Calculated properties

## IrAl3 (P6_3/mmc, #194)
r2SCAN+rVV10//rev-vdW-DF2 results
remark: not checked against measurements
harmonic formation free energy at 200 °C: -0.706 eV atom⁻¹
harmonic formation free energy at 300 °C: -0.703 eV atom⁻¹
harmonic formation free energy at 400 °C: -0.700 eV atom⁻¹

## Cu3N (Pm-3m)
RPBE//rev-vdW-DF2 results
remark: not checked against measurements
Gibbs formation energy at 200 °C under 1 bar N2, from solid Cu, harmonic phonons: 0.429 eV atom⁻¹
Gibbs formation energy at 300 °C under 1 bar N2, from solid Cu, harmonic phonons: 0.447 eV atom⁻¹
Gibbs formation energy at 400 °C under 1 bar N2, from solid Cu, harmonic phonons: 0.464 eV atom⁻¹

## RhZn (Pm-3m, #221)
RPBE//rev-vdW-DF2 results
remark: not checked against measurements
harmonic formation free energy at 200 °C: -0.345 eV atom⁻¹
harmonic formation free energy at 300 °C: -0.342 eV atom⁻¹
harmonic formation free energy at 400 °C: -0.338 eV atom⁻¹

## AlB2-type ScB2 (P6/mmm)
rev-vdW-DF2 results
remark: not checked against measurements
harmonic formation free energy at 200 °C: -0.879 eV atom⁻¹
harmonic formation free energy at 300 °C: -0.875 eV atom⁻¹
harmonic formation free energy at 400 °C: -0.872 eV atom⁻¹

## molybdenum tribromide (MoBr3) (P6_3/mcm, #193)
RPBE//rev-vdW-DF2 results
remark: not checked against measurements; has imaginary modes; open d shells are described poorly without a U
Gibbs formation energy at 200 °C under 1 bar Br2, from solid Mo, harmonic phonons: -0.272 eV atom⁻¹
Gibbs formation energy at 300 °C under 1 bar Br2, from solid Mo, harmonic phonons: -0.215 eV atom⁻¹
Gibbs formation energy at 400 °C under 1 bar Br2, from solid Mo, harmonic phonons: -0.158 eV atom⁻¹

## hafnium triiodide (HfI3) (P6_3/mcm, #193)
RPBE//rev-vdW-DF2 results
remark: not checked against measurements; has imaginary modes
Gibbs formation energy at 200 °C under 1 bar I2, from solid Hf, harmonic phonons: -0.563 eV atom⁻¹
Gibbs formation energy at 300 °C under 1 bar I2, from solid Hf, harmonic phonons: -0.505 eV atom⁻¹
Gibbs formation energy at 400 °C under 1 bar I2, from solid Hf, harmonic phonons: -0.448 eV atom⁻¹

## rutile ruthenium dioxide
RPBE//rev-vdW-DF2 results
remark: not checked against measurements; open d shells are described poorly without a U
Gibbs formation energy at 200 °C under 1 bar O2, from solid Ru, harmonic phonons: -0.514 eV atom⁻¹
Gibbs formation energy at 300 °C under 1 bar O2, from solid Ru, harmonic phonons: -0.451 eV atom⁻¹
Gibbs formation energy at 400 °C under 1 bar O2, from solid Ru, harmonic phonons: -0.388 eV atom⁻¹

## beta-platinum(II) iodide (P2_1/c, #14)
optB88-vdW//rev-vdW-DF2 results
remark: not checked against measurements
Gibbs formation energy at 200 °C under 1 bar I2, from solid Pt, harmonic phonons: -0.170 eV atom⁻¹
Gibbs formation energy at 300 °C under 1 bar I2, from solid Pt, harmonic phonons: -0.117 eV atom⁻¹
Gibbs formation energy at 400 °C under 1 bar I2, from solid Pt, harmonic phonons: -0.065 eV atom⁻¹

## Ir2P (Fm-3m)
rev-vdW-DF2 results
remark: not checked against measurements
harmonic Gibbs free energy of formation at 200 °C from solid Ir and black phosphorus: -0.347 eV atom⁻¹
harmonic Gibbs free energy of formation at 300 °C from solid Ir and black phosphorus: -0.346 eV atom⁻¹
harmonic Gibbs free energy of formation at 400 °C from solid Ir and black phosphorus: -0.345 eV atom⁻¹

## gamma-zirconium monohydride (P4_2/mmc, #131)
optB88-vdW//rev-vdW-DF2 results
remark: not checked against measurements
Gibbs formation energy at 200 °C under 1 bar H2, from solid Zr, harmonic phonons: -0.256 eV atom⁻¹
Gibbs formation energy at 300 °C under 1 bar H2, from solid Zr, harmonic phonons: -0.219 eV atom⁻¹
Gibbs formation energy at 400 °C under 1 bar H2, from solid Zr, harmonic phonons: -0.181 eV atom⁻¹

## Ni12P5 (I4/m)
r2SCAN+rVV10//rev-vdW-DF2 results
remark: not checked against measurements; has imaginary modes
harmonic Gibbs free energy of formation at 200 °C from solid Ni and black phosphorus: -0.510 eV atom⁻¹
harmonic Gibbs free energy of formation at 300 °C from solid Ni and black phosphorus: -0.513 eV atom⁻¹
harmonic Gibbs free energy of formation at 400 °C from solid Ni and black phosphorus: -0.516 eV atom⁻¹

## Sc2C3 (I-43d, #220)
rev-vdW-DF2 results
remark: not checked against measurements; has imaginary modes
harmonic formation free energy at 200 °C: -0.440 eV atom⁻¹
harmonic formation free energy at 300 °C: -0.446 eV atom⁻¹
harmonic formation free energy at 400 °C: -0.453 eV atom⁻¹

## Pt3I8 (P41212)
RPBE//rev-vdW-DF2 results
remark: not checked against measurements
Gibbs formation energy at 200 °C under 1 bar I2, from solid Pt, harmonic phonons: 0.158 eV atom⁻¹
Gibbs formation energy at 300 °C under 1 bar I2, from solid Pt, harmonic phonons: 0.215 eV atom⁻¹
Gibbs formation energy at 400 °C under 1 bar I2, from solid Pt, harmonic phonons: 0.271 eV atom⁻¹

## anti-NiAs-type niobium nitride
optB88-vdW//rev-vdW-DF2 results
remark: not checked against measurements
Gibbs formation energy at 200 °C under 1 bar N2, from solid Nb, harmonic phonons: -1.047 eV atom⁻¹
Gibbs formation energy at 300 °C under 1 bar N2, from solid Nb, harmonic phonons: -0.996 eV atom⁻¹
Gibbs formation energy at 400 °C under 1 bar N2, from solid Nb, harmonic phonons: -0.945 eV atom⁻¹

## MoO2Br2 (Cc)
rev-vdW-DF2 results
remark: not checked against measurements; has imaginary modes
formation free energy at 200 °C, harmonic approximation, from elemental solid Mo plus O2 and Br2 gases at 1 and 1 bar respectively: -1.152 eV atom⁻¹
formation free energy at 300 °C, harmonic approximation, from elemental solid Mo plus O2 and Br2 gases at 1 and 1 bar respectively: -1.086 eV atom⁻¹
formation free energy at 400 °C, harmonic approximation, from elemental solid Mo plus O2 and Br2 gases at 1 and 1 bar respectively: -1.022 eV atom⁻¹

## molybdenum triiodide (MoI3) (P6_3/mcm, #193)
optB88-vdW//rev-vdW-DF2 results
remark: not checked against measurements; has imaginary modes; open d shells are described poorly without a U
Gibbs formation energy at 200 °C under 1 bar I2, from solid Mo, harmonic phonons: -0.268 eV atom⁻¹
Gibbs formation energy at 300 °C under 1 bar I2, from solid Mo, harmonic phonons: -0.211 eV atom⁻¹
Gibbs formation energy at 400 °C under 1 bar I2, from solid Mo, harmonic phonons: -0.155 eV atom⁻¹

## Pt3Si (C2/m)
RPBE//rev-vdW-DF2 results
remark: not checked against measurements
harmonic formation free energy at 200 °C: -0.509 eV atom⁻¹
harmonic formation free energy at 300 °C: -0.510 eV atom⁻¹
harmonic formation free energy at 400 °C: -0.511 eV atom⁻¹

## MnP-type palladium monosilicide (Pnma, #62)
rev-vdW-DF2 results
remark: not checked against measurements; counts from a falsely ferromagnetic state of an element
harmonic formation free energy at 200 °C: -0.529 eV atom⁻¹
harmonic formation free energy at 300 °C: -0.531 eV atom⁻¹
harmonic formation free energy at 400 °C: -0.533 eV atom⁻¹

## scandium bromide (ScBr3) (R-3, #148)
rev-vdW-DF2 results
remark: not checked against measurements; has imaginary modes
Gibbs formation energy at 200 °C under 1 bar Br2, from solid Sc, harmonic phonons: -1.697 eV atom⁻¹
Gibbs formation energy at 300 °C under 1 bar Br2, from solid Sc, harmonic phonons: -1.639 eV atom⁻¹
Gibbs formation energy at 400 °C under 1 bar Br2, from solid Sc, harmonic phonons: -1.581 eV atom⁻¹

## η-Mo4O11
r2SCAN+rVV10//rev-vdW-DF2 results
remark: not checked against measurements; has imaginary modes; its phonons are doubtful
Gibbs formation energy at 200 °C under 1 bar O2, from solid Mo, harmonic phonons: -1.798 eV atom⁻¹
Gibbs formation energy at 300 °C under 1 bar O2, from solid Mo, harmonic phonons: -1.734 eV atom⁻¹
Gibbs formation energy at 400 °C under 1 bar O2, from solid Mo, harmonic phonons: -1.670 eV atom⁻¹

## CuO (P42/mmc)
RPBE//rev-vdW-DF2 results
remark: not checked against measurements; open d shells are described poorly without a U
Gibbs formation energy at 200 °C under 1 bar O2, from solid Cu, harmonic phonons: -0.225 eV atom⁻¹
Gibbs formation energy at 300 °C under 1 bar O2, from solid Cu, harmonic phonons: -0.180 eV atom⁻¹
Gibbs formation energy at 400 °C under 1 bar O2, from solid Cu, harmonic phonons: -0.136 eV atom⁻¹

## anti-CdI2-type Ti2O (P-3m1)
rev-vdW-DF2 results
remark: not checked against measurements
Gibbs formation energy at 200 °C under 1 bar O2, from solid Ti, harmonic phonons: -1.761 eV atom⁻¹
Gibbs formation energy at 300 °C under 1 bar O2, from solid Ti, harmonic phonons: -1.726 eV atom⁻¹
Gibbs formation energy at 400 °C under 1 bar O2, from solid Ti, harmonic phonons: -1.690 eV atom⁻¹

## ZnCl2 (P42/nmc)
RPBE//rev-vdW-DF2 results
remark: not checked against measurements; has imaginary modes
Gibbs formation energy at 200 °C under 1 bar Cl2, from solid Zn, harmonic phonons: -0.844 eV atom⁻¹
Gibbs formation energy at 300 °C under 1 bar Cl2, from solid Zn, harmonic phonons: -0.792 eV atom⁻¹
Gibbs formation energy at 400 °C under 1 bar Cl2, from solid Zn, harmonic phonons: -0.741 eV atom⁻¹

## B2 ScZn (Pm-3m)
r2SCAN+rVV10//rev-vdW-DF2 results
remark: not checked against measurements; counts from a magnetic state of an element, which rev-vdW-DF2 finds nonmagnetic
harmonic formation free energy at 200 °C: -0.407 eV atom⁻¹
harmonic formation free energy at 300 °C: -0.404 eV atom⁻¹
harmonic formation free energy at 400 °C: -0.401 eV atom⁻¹